Calculated properties

Calculations on a Sb-on-Se substitution (Sb(Se)) in wurtzite ZnSe (1 in 18) with DFT (r2SCAN) yield a lattice constant a of 4.007 Å, a lattice constant c of 6.633 Å, a mean distance from the doped site to its 4 nearest neighbours of 2.573 Å and a change in volume per atom of 1.305 %. Calculations on an In-on-Sb substitution (In(Sb)) in hexagonal Sc6Sb2P in No. 189 (25% In) with DFT (r2SCAN) yield a lattice constant a of 7.651 Å, a lattice constant c of 3.844 Å, a mean distance from the doped site to its 9 nearest neighbours of 3.040 Å and a change in volume per atom of 0.442 %. Calculations on Hf3Zr3GaBi2 in P-62m with DFT (r2SCAN) yield a lattice constant a of 7.631 Å and a lattice constant c of 3.987 Å. Calculations on rhombohedral RhYF6 in No. 148 with DFT (r2SCAN) yield a lattice constant a of 5.273 Å and a lattice constant c of 14.60 Å.